Simulation summary

Compound, Symmetry, Method, Elastic stiffness constant C33 [GPa], Elastic stiffness constant C44 [GPa], Poisson's ratio (Hill), Longitudinal acoustic velocity (polycrystalline average) [km/s], Polycrystalline shear wave velocity [km/s], Debye temperature from elastic constants [K]
NiFe4Mn2, "R-3m, #166", PBEsol, 614.7, 137.8, 0.273, 7.480, 4.180, 641.7
BaBrI, "P-62m, #189", r²SCAN, 39.19, 16.65, 0.288, 3.027, 1.653, 163.7